Calculated properties

initially bare Al(110), after adsorbing 26.7 F per nm², removal of one surface atom as AlF(g), 0.90 nm² cell by rev-vdW-DF2//r²SCAN+rVV10 (remark: not checked against measurements; a rebuilt layer, which a real surface needn't reach; an upper bound) -> removal energy of the most easily removed site found, with surface species providing any ligands 3.92 eV